Simulation summary

We ran r2SCAN on CeNi5 [P6/mmm, no. 191] and found that its average Bader volume of Ce is 18.1 Å3 and its average Bader volume of Ni is 12.4 Å3. We ran r2SCAN on CaPt4Sn2 [P42/mnm, no. 136] and found that its Fermi-level DOS projected onto Ca 3d orbitals (per eV per Ca atom) is 0.28, its Fermi-level DOS projected onto Pt 5d orbitals (per eV per Pt atom) is 0.32, its Fermi-level DOS projected onto Sn 5s orbitals (per eV per Sn atom) is 0.051 and its Fermi-level DOS projected onto Sn 5p orbitals (per eV per Sn atom) is 0.42. We ran r2SCAN on Ca2Au5Zn12 [R-3m, no. 166] and found that its interband imaginary permittivity ε″ at 0.5 eV is 141, its interband imaginary permittivity ε″ at 0.75 eV is 97, its interband imaginary permittivity ε″ at 1 eV is 57, its interband imaginary permittivity ε″ at 1.25 eV is 43, its interband imaginary permittivity ε″ at 1.5 eV is 27 and its interband imaginary permittivity ε″ at 2 eV is 14. When VCrIr2 [P4/mmm, no. 123] is calculated with r2SCAN, the DOS at the Fermi level is 0.62 per eV per atom. When AgGeTeO6 [C2/c] is calculated with r2SCAN, the elastic tensor component C11 is 281 GPa, the elastic tensor component C12 is 133 GPa, the elastic tensor component C13 is 59.5 GPa, the elastic tensor component C22 is 265 GPa, the elastic tensor component C23 is 50.1 GPa and the elastic tensor component C33 is 127 GPa. When Sn2Sb [I4/mmm, no. 139] is calculated with r2SCAN+rVV10, the tin 5s occupation number per atom is 1.8, the E_F-referenced center of mass of the occupied Sn 5s partial DOS is -6.43 eV, the tin 5p occupation number per atom is 2.2, the E_F-referenced center of mass of the occupied Sn 5p partial DOS is -3.38 eV, the antimony 5s occupation number per atom is 1.7 and the E_F-referenced center of mass of the occupied Sb 5s partial DOS is -8.98 eV. When NiCrTe4 [C2/m, no. 12] is calculated with r2SCAN+rVV10, the maximum ρλ over the transport axes is 45.7 ×10⁻¹⁶ Ω m². When K5SnBi3 [P21/c, no. 14] is calculated with r2SCAN+rVV10, the energy spacing of the two uppermost valence bands is 0.00 eV. When CaAg2SiS4 [I222, no. 23] is calculated with r2SCAN, the E_form is -1.0 eV atom⁻¹. We ran r2SCAN+U+rVV10 on Mn5SnO12 [C2/m, no. 12] and found that its nearest-neighbour Mn–O distance is 1.91 angstrom and its nearest-neighbour Sn–O distance is 2.05 angstrom. When FeSb4O12 [P1, no. 1] is calculated with r2SCAN+U, the elastic tensor component C44 is 59.1 GPa, the elastic tensor component C55 is 56.3 GPa, the elastic tensor component C66 is 121 GPa, the elastic tensor component C14 is 12.7 GPa, the elastic tensor component C15 is 3.1 GPa and the elastic tensor component C16 is -6.4 GPa. We ran r2SCAN+rVV10 shifted to the HSE06 gap on Rb3Ho2YSe6 [C2/m] and found that its static refractive index n(0) is 2.26, its high-frequency dielectric constant is 5.10, its refractive index at 589 nm is 2.39, its long-wavelength birefringence is 0.100, its refractive-index anisotropy at 589 nm is 0.137 and its Abbe value is 12. We ran r2SCAN+U on FeOF [P42/m, no. 84] and found that its nearest-neighbour Fe–O distance is 1.89 angstrom and its nearest-neighbour Fe–F distance is 2.09 angstrom. We ran r2SCAN shifted to the HSE06 gap + spin-orbit coupling on Bi5Al3Cl12 [R-3c, no. 167] and found that its calculated blueshift of the absorption onset from the bandgap is 0.01 eV, its absorption threshold for vertical transitions at α = 10 μm⁻¹ is 2.91 eV, its α at 589 nm (direct transitions only) is 8.5 per μm and its η_max of an ideal 0.5 μm thick solar cell (direct transitions only) is 13.4 %. We ran r2SCAN on Sr3Ni6Sb4As2 [Immm, no. 71] and found that its nearest-neighbour Ni–As distance is 2.27 angstrom, its nearest-neighbour Ni–Sb distance is 2.49 angstrom and its nearest-neighbour Sr–Ni distance is 3.26 angstrom. When TiWCr2 [Fm-3m, no. 225] is calculated with r2SCAN, the interband imaginary permittivity ε″ at 3 eV is 30 and the interband imaginary permittivity ε″ at 5 eV is 15. When La2MnRh3Ge4 [P-4m2, no. 115] is calculated with r2SCAN, the maximum ρλ over the transport axes is 29.9 ×10⁻¹⁶ Ω m². When Mn2MoSe4 [P1] is calculated with r2SCAN, the B/G ratio is 1.60, the longitudinal sound velocity v_L is 3.23 km s⁻¹, the shear wave velocity is 1.89 km s⁻¹, the Debye sound velocity v_D is 2.09 km s⁻¹, the θ_D is 222 K and the minimum lattice thermal conductivity is 0.49 W m⁻¹ K⁻¹. We ran r2SCAN+rVV10 on RbSb2Se4 [P-1, no. 2] and found that its hull distance is 0.0 meV per atom, its cohesive energy E_c is 3.05 eV atom⁻¹, its crystal density is 5.12 g/cm³ and its SOC-corrected formation energy is -0.586 eV atom⁻¹. When LaRh [P63/mmc] is calculated with r2SCAN, the λ at the reflectance dip is 610 nm and the minimum reflectance of the dip is 44 %. When Hf3Cu2Au [P4mm] is calculated with r2SCAN, the Fermi-level DOS projected onto Hf 5d orbitals (per eV per Hf atom) is 0.86, the Fermi-level DOS projected onto Cu 3d orbitals (per eV per Cu atom) is 0.10 and the Fermi-level DOS projected onto Au 5d orbitals (per eV per Au atom) is 0.074. When NaBaNbSe4 [P21/m, no. 11] is calculated with r2SCAN+rVV10, the abs(C_Q) for Ba is 28.2 MHz, the highest nuclear quadrupole resonance frequency of barium is 14.4 MHz, the principal component of the electric field gradient at the niobium site is 3.60 ×10²¹ V/m², the EFG asymmetry parameter η at the Nb site is 1, the abs(C_Q) for Nb is 27.8 MHz and the highest nuclear quadrupole resonance frequency of niobium is 4.24 MHz. When Ni12IrZn3 [P4/mmm, no. 123] is calculated with r2SCAN, the mean atoms-in-molecules (AIM) charge on Ni is -0.04 e, the mean atoms-in-molecules (AIM) charge on Ir is -0.50 e and the mean atoms-in-molecules (AIM) charge on Zn is 0.31 e. When BaMgGeS4 [P21/m] is calculated with r2SCAN+rVV10, the principal component of the electric field gradient at the barium site is -4.07 ×10²¹ V/m², the EFG asymmetry parameter η at the Ba site is 0.38, the abs(C_Q) for Ba is 23.2 MHz, the highest nuclear quadrupole resonance frequency of barium is 11.9 MHz, the principal component of the electric field gradient at the magnesium site is -1.08 ×10²¹ V/m² and the EFG asymmetry parameter η at the Mg site is 0.78.